DFT results

formula, space group, method, result
Tl2Sr3Cl8, "C2/m, no. 12", r2SCAN+rVV10 shifted to the HSE06 gap, onset of direct absorption at 1 per μm 5.58 eV; computed onset above band gap 0.23 eV; onset of direct absorption at 10 per μm 5.89 eV; direct absorption at 589 nm 0.00 per μm; efficiency of an ideal solar cell 0.5 μm thick by direct absorption 0.0 %
NbO2F, "Ima2, no. 46", DFT (r2SCAN), electron mass (along a) 0.42 m_e; electron mass (along b) 0.71 m_e
CeNi5In, "P6_3/mmc, no. 194", DFT (r2SCAN), nearest neighbours (Ni–Ni) 2.41 Å; nearest neighbours (Ni–In) 2.61 Å; nearest neighbours (Ce–Ni) 2.80 Å
Pd2PtAgB, "P4/mmm, no. 123", DFT (r2SCAN), bulk modulus 174 GPa
Ba2PdGa3, "Pmm2, no. 25", DFT (r2SCAN), mean Bader charge (Ba) 1.23 e; mean Bader charge (Pd) -0.99 e; mean Bader charge (Ga) -0.49 e
Ta5Nb4In2, "C2/m, no. 12", DFT (r2SCAN), resistivity times mean free path along worst axis 27.7 ×10⁻¹⁶ Ω m²
scheelite-type RaMoO4, -, DFT (r2SCAN), formation energy -2.71 eV/atom
Y2Pd4ZnSn3, "P-4m2, no. 115", DFT (r2SCAN), elastic constant (C11) 126 GPa; elastic constant (C12) 85.2 GPa; elastic constant (C13) 107 GPa; elastic constant (C33) 142 GPa; elastic constant (C44) 25.1 GPa; elastic constant (C66) 24.1 GPa